Computed values

Compound; System; Functional; Remark; Segregation energy at the most stable site, relative to a substitutional site in bulk TiN (negative = favorable segregation) [eV]
substitutional Cl on the N site at the Σ5 (210)/[001] STGB of rock-salt TiN; one impurity atom per 0.80 nm²; r²SCAN; "not checked against measurements; may not be fully relaxed; the solute relaxes over 1 Å off that site"; -2.71